compound  symmetry  case  theory  remark  result
VTl<sub>3</sub>SeS<sub>3</sub>  R3m, rhombohedral  -  vdW-DF2  -  highest Gamma-point phonon wavenumber of the calculated cell 432.6 cm^-1; mixing enthalpy with respect to I-43m Tl<sub>3</sub>VS<sub>4</sub> and I-43m Tl<sub>3</sub>VSe<sub>4</sub> -2.235 meV atom⁻¹
Ca2SeF2  I4/mmm  -  GGA-PBEsol  doubtful: it relaxed to a cell whose proportions differ from the given one's by over 8%  highest Gamma-point phonon wavenumber of the calculated cell 392.9 cm^-1
Ca<sub>3</sub>GeO  Imma, orthorhombic  at the lattice parameters of Ca<sub>3</sub>SiO  r²SCAN  -  highest Gamma-point phonon wavenumber of the calculated cell 392.5 cm^-1
Mg3SeS2  Cmcm  -  GGA-PBEsol  -  highest Gamma-point phonon wavenumber of the calculated cell 396.9 cm^-1; mixing enthalpy with respect to P63/mmc MgSe and P63/mmc MgS 9.387 meV atom⁻¹
Sn<sub>3</sub>Te<sub>2</sub>I<sub>2</sub>  C2/m, monoclinic  -  PET-OMAD-S (machine-learned potential)  -  highest Gamma-point phonon wavenumber of the calculated cell 133.6 cm^-1
Co<sub>2</sub>GaTa  I4/mmm, tetragonal  -  MACE-MPA-0 (machine-learned potential)  -  highest Gamma-point phonon wavenumber of the calculated cell 244.2 cm^-1
VNb<sub>3</sub>Sc<sub>4</sub>Si<sub>4</sub>  I-42m, tetragonal  -  MACE-MPA-0 (machine-learned potential)  -  highest Gamma-point phonon wavenumber of the calculated cell 306.0 cm^-1
LiNa<sub>5</sub>O<sub>6</sub>  Cm, monoclinic  -  MACE-MPA-0 (machine-learned potential)  -  highest Gamma-point phonon wavenumber of the calculated cell 851.3 cm^-1
PdZr<sub>2</sub>  C2/m, monoclinic  -  PET-OMat-S (machine-learned potential)  -  highest Gamma-point phonon wavenumber of the calculated cell 212.5 cm^-1
PbGeSi<sub>4</sub>  Cm, monoclinic  -  PET-OMat-S (machine-learned potential)  -  highest Gamma-point phonon wavenumber of the calculated cell 480.6 cm^-1
ordered NaHf<sub>1.5</sub>Zr<sub>0.5</sub>N<sub>3</sub>  Cm, monoclinic  -  r²SCAN  -  highest Gamma-point phonon wavenumber of the calculated cell 684.5 cm^-1; mixing enthalpy with respect to P-3m1 NaHf<sub>2</sub>N<sub>3</sub> and P-3m1 NaZr<sub>2</sub>N<sub>3</sub> 0.781 meV atom⁻¹
YVO4  I41/amd  -  r2SCAN+D3(BJ)  -  highest Gamma-point phonon wavenumber of the calculated cell 921.0 cm^-1
CdTi<sub>2</sub>  C2/m, monoclinic  -  GGA-PBEsol  -  highest Gamma-point phonon wavenumber of the calculated cell 290.6 cm^-1
Y3Au2In  P4/mmm  -  SevenNet-0 (machine-learned potential)  -  highest Gamma-point phonon wavenumber of the calculated cell 147.4 cm^-1
MoOBr<sub>4</sub>  P1, triclinic  -  HSE06+D3(BJ)  -  highest Gamma-point phonon wavenumber of the calculated cell 1018 cm^-1
AlTe  Fm-3m, cubic  -  PET-OMAD-S (machine-learned potential)  -  highest Gamma-point phonon wavenumber of the calculated cell 169.8 cm^-1
KBO<sub>2</sub>  C2/m, monoclinic  -  GGA-PBEsol  -  highest Gamma-point phonon wavenumber of the calculated cell 1228 cm^-1
MgNbPt2  Cmmm  -  SevenNet-l3i5 (machine-learned potential)  -  highest Gamma-point phonon wavenumber of the calculated cell 310.6 cm^-1
LiCoO2  Pmmn  -  r²SCAN  -  highest Gamma-point phonon wavenumber of the calculated cell 654.4 cm^-1
ordered Mg<sub>0.5</sub>Cd<sub>0.5</sub>Se<sub>0.25</sub>S<sub>0.75</sub>  P1, triclinic  -  r²SCAN  -  highest Gamma-point phonon wavenumber of the calculated cell 356.5 cm^-1; mixing enthalpy with respect to P1 MgCdS<sub>2</sub> and P1 MgCdSe<sub>2</sub> 3.166 meV atom⁻¹
ZnCu<sub>2</sub>GeSe<sub>2</sub>S<sub>2</sub>  C2, monoclinic  -  r²SCAN  -  highest Gamma-point phonon wavenumber of the calculated cell 350.5 cm^-1; mixing enthalpy with respect to I-42m Cu<sub>2</sub>ZnGeSe<sub>4</sub> and I-42m Cu<sub>2</sub>ZnGeS<sub>4</sub> 4.083 meV atom⁻¹
SbSeBr  P3m1, trigonal  -  rVV10  -  highest Gamma-point phonon wavenumber of the calculated cell 199.1 cm^-1
ordered Mg<sub>1.5</sub>Zn<sub>0.5</sub>SiO<sub>4</sub>  Cm, monoclinic  -  GGA-PBEsol  -  highest Gamma-point phonon wavenumber of the calculated cell 855.2 cm^-1
Ba8P4SO  C2/m  -  HSE  -  highest Gamma-point phonon wavenumber of the calculated cell 343.4 cm^-1
InGa2AlAs4  P-42m  -  r²SCAN  -  highest Gamma-point phonon wavenumber of the calculated cell 351.2 cm^-1
CoCrLa<sub>2</sub>O<sub>6</sub>  R-3, rhombohedral  -  r²SCAN  doubtful: the run may have ended in a false, metastable or unconverged electronic or spin state  highest Gamma-point phonon wavenumber of the calculated cell 668.0 cm^-1; largest on-site spin moment 2.975 Bohr magnetons
GdSiO  C2/m, monoclinic  ε = +2% along [11-20], all other strain components zero  MACE-MPA-0 (machine-learned potential)  -  highest Gamma-point phonon wavenumber of the calculated cell 459.6 cm^-1; ΔE vs. the undeformed cell 4.248 meV atom⁻¹; uniaxial stress (tension positive) 3.739 GPa
Be<sub>6</sub>TeO<sub>5</sub>  P31m, trigonal  -  PET-OMAD-S (machine-learned potential)  -  highest Gamma-point phonon wavenumber of the calculated cell 824.0 cm^-1
perovskite AlSc<sub>3</sub>N  -  -  PET-OMat-S (machine-learned potential)  -  highest Gamma-point phonon wavenumber of the calculated cell 496.2 cm^-1
ordered RaSr<sub>0.5</sub>Ca<sub>0.5</sub>Br<sub>4</sub>  C2/m, monoclinic  -  r2SCAN+D4  -  highest Gamma-point phonon wavenumber of the calculated cell 158.6 cm^-1; mixing enthalpy with respect to R-3m RaSrBr<sub>4</sub> and R-3m RaCaBr<sub>4</sub> 1.483 meV atom⁻¹
TaTlCs<sub>2</sub>Se<sub>4</sub>  I-42m, tetragonal  -  HSE  -  highest Gamma-point phonon wavenumber of the calculated cell 275.6 cm^-1
ordered RbVBr<sub>0.5</sub>Cl<sub>2.5</sub>  Amm2, orthorhombic  -  r²SCAN  not the ground state; doubtful: the run may have ended in a false, metastable or unconverged electronic or spin state  highest Gamma-point phonon wavenumber of the calculated cell 307.0 cm^-1; largest on-site spin moment 1.966 Bohr magnetons; mixing enthalpy with respect to P63/mmc RbVBr<sub>3</sub> and P63/mmc RbVCl<sub>3</sub> 15.50 meV atom⁻¹